Computed values

## BaSr2GaO [P4/mmm]
HSE06 results
bulk modulus: 38 GPa